compound  symmetry  method  n-type carrier mobility at 600 K computed with AMSET [cm²/(V s)]  AMSET power factor at 600 K and optimal electron doping [μW/(cm K²)]  S (AMSET, n_e = 10¹⁹ cm⁻³, T = 600 K) [uV/K]  zT_max (n-type, 600 K, assumed κ_lat)  μ_e (AMSET, 600 K, second-best axis) [cm²/(V s)]  intrinsic electron–polar-phonon scattering rate at 600 K [per ps]
ordered Cs₁.₅Na₀.₅S  No. 72  AMSET without the carriers' screening of phonons (r2SCAN's bands fitted to HSE06's, with spin-orbit coupling)  10  1.4  -255  0.08  10  452.4